Crystal  Space group  Functional  Photon energy at which the direct absorption coefficient reaches 1 μm⁻¹ [eV]  Computed absorption edge offset above E$_{g}$ [eV]  Photon energy at which the direct absorption coefficient reaches 10 μm⁻¹ [eV]  Direct optical absorption coefficient α at λ = 589 nm [per μm]  Ideal solar cell efficiency η (thickness L = 0.5 μm, direct absorption) [%]
CsSr$_{4}$(BO$_{3}$)$_{3}$  Ama2, no. 40  r2SCAN shifted to the HSE06 gap  6.91  0.57  7.37  0.00  0.0
BaBi(SeO$_{3}$)$_{2}$Cl  Cmc2$_{1}$, no. 36  r2SCAN shifted to the HSE06 gap + SOC  4.29  0.05  4.66  0.00  0.0
C$_{6}$H$_{8}$CdN$_{10}$S$_{2}$  P2$_{1}$/c, no. 14  r2SCAN+rVV10 shifted to the HSE06 gap  5.43  0.07  5.49  0.00  0.0
K$_{3}$U$_{2}$NpO$_{9}$  P$\bar{3}$m1, no. 164  r2SCAN shifted to the HSE06 gap  4.05  0.95  5.36  0.00  0.2